DFT results

Within ωB97X-D3(BJ), gaseous CrF2⁺ (quartet, cation of: chromium difluoride) is found to have a zero-point energy of 0.117 eV.
Within ωB97X-D3(BJ), gaseous HfCp2H2⁻ (doublet, anion of: bis(cyclopentadienyl)dihydridohafnium) is found to have a zero-point energy of 4.875 eV.
gaseous Be(OH)2 (name: dihydroxoberyllium) was studied in ωB97X-D3(BJ), where its zero-point energy equals 0.759 eV, its lowest harmonic wavenumber equals 209 cm-1 and its highest harmonic wavenumber equals 4007 cm-1.
gaseous P(SiH3)2⁺ (singlet, rearranged, cation of: bis(silyl)phosphorus) was studied in ωB97X-D3(BJ), where its zero-point energy equals 1.420 eV.
Within ωB97X-D3(BJ), gaseous SnMe3(SiH3)⁻ (doublet, anion of: trimethyl(silyl)tin) (remark: the ion is at best metastable) is found to have a zero-point energy of 3.496 eV.
Within ωB97X-D3(BJ), gaseous Si(iBu)Cl2 (name: dichloro(isobutyl)silicon) is found to have a zero-point energy of 3.444 eV.
Within ωB97X-D3(BJ), gaseous SiHI⁻ (doublet, anion of: iodosilylene) is found to have a zero-point energy of 0.181 eV.
Within ωB97X-D3(BJ), gaseous GeH2(OMe2)⁻ (doublet, in loosely held pieces, anion of: (dimethyl ether)dihydridogermanium) is found to have a zero-point energy of 2.496 eV.
Within ωB97X-D3(BJ), gaseous Sn(SH)4 (name: tetrakis(sulfanyl)tin) is found to have a zero-point energy of 1.027 eV.
gaseous PI⁻ (doublet, anion of: phosphorus monoiodide) was studied in ωB97X-D3(BJ), where its zero-point energy equals 0.020 eV and its harmonic wavenumber equals 317 cm-1.
Within ωB97X-D3(BJ), gaseous C7F8 (name: octafluorotoluene) is found to have a zero-point energy of 1.788 eV.
Within ωB97X-D3(BJ), gaseous SiF(NMe2) (name: (dimethylamido)fluorosilicon) is found to have a zero-point energy of 2.348 eV.